First-principles data

Within r²SCAN+SOC, free holes in PtS8Ti3 (space group R-3m, no. 166) (remark: The undoped crystal's own electrons and holes change the coefficient by 10 μV/K or more up to 10¹⁹ per cm³ at 600 K and up to 10²⁰ at 900 K, and the second set's often at heavier doping and lower temperature too. Those values hang on the gap, and on giving electrons and holes the same relaxation time. r2SCAN usually makes a gap too narrow. HSE06 gives these bands a gap of 0.74 eV) is found to have a (S²σ/τ)_max at T = 600 K subject to abs(S) ≥ 100 μV/K of 30 ×10¹⁰ W/(m K² s).
Bi2BrDyO4 (space group P4/mmm, no. 123) (temp. 300 K) was studied in r2SCAN meta-GGA, where its lattice contribution to the thermal conductivity equals 7.0 W/m-K, its lattice thermal conductivity without isotope scattering equals 7.1 W/m-K, its lattice contribution to the thermal conductivity with 100 nm grains equals 4.9 W/m-K, its thermal diffusivity of the lattice equals 3.4 mm²/s, its constant-volume volumetric heat capacity ρc_v equals 2.04 MJ/(m³ K) and its specific-heat-weighted anharmonic phonon linewidth in percent of frequency equals 2.7.
B2 AuY was studied in r2SCAN meta-GGA, where its plasma frequency ωp equals 5.5 eV, its root-mean-square Fermi velocity equals 0.73 ×10⁶ m/s, its density of states at the Fermi level for both spins equals 0.51 per eV per atom, its λe-ph equals 0.60, its transport electron-phonon coupling constant equals 0.76 and its median phonon energy weighted by α_tr²F(ω)/ω equals 4.8 meV.
Within r²SCAN+rVV10 and r²SCAN, AsS3Sr (space group P2_1/c, no. 14) is found to have a position of the strongest infrared absorption band of 429 1/cm, a maximum IR mode intensity of 201 km/mol, an infrared intensity sum of 1110 km/mol and an ωLO,max of 460 1/cm.
Electrons in Al2BiSb (space group I-42d) was studied in r²SCAN+SOC (remark: The undoped crystal's own electrons and holes change the coefficient by 10 μV/K or more up to 10¹⁸ per cm³ at 900 K, and the second set's often at heavier doping and lower temperature too. Those values hang on the gap, and on giving electrons and holes the same relaxation time. r2SCAN usually makes a gap too narrow. HSE06 gives these bands a gap of 0.86 eV), where its thermopower at 900 K for a doping level of 1e+18 cm⁻³ equals -539 μV/K, its thermopower at 900 K for a doping level of 1e+19 cm⁻³ equals -446 μV/K, its thermopower at 900 K for a doping level of 1e+20 cm⁻³ equals -268 μV/K and its thermopower at 900 K for a doping level of 1e+21 cm⁻³ equals -117 μV/K.
O4PrTa (space group P2_1/c, no. 14) was studied in r2SCAN meta-GGA, where its mean onsite force constant of the praseodymium atoms equals 206 N/m, its mean onsite force constant of the tantalum atoms equals 477 N/m and its mean onsite force constant of the oxygen atoms equals 210 N/m.
Within r²SCAN+SOC, CRh3Sc (space group Pm-3m, no. 221) (remark: The undoped crystal's own electrons and holes change the coefficient by 10 μV/K or more up to 10²⁰ per cm³ at 300 K, up to 10²¹ at 600 K and up to 10²¹ at 900 K, and the second set's often at heavier doping and lower temperature too. Those values hang on the overlap, and on giving electrons and holes the same relaxation time. r2SCAN can close a real gap. HSE06 gives these bands no gap) is found to have a thermopower of the undoped material at 300 K assuming DOS-proportional scattering of 60 μV/K, a thermopower of the undoped material at 600 K assuming DOS-proportional scattering of 17 μV/K and a thermopower of the undoped material at 900 K assuming DOS-proportional scattering of -2 μV/K.
HfTa2 (space group P6_3/mmc, no. 194) was studied in PBEsol+SOC, where its highest phonon energy ħω_max equals 28 meV.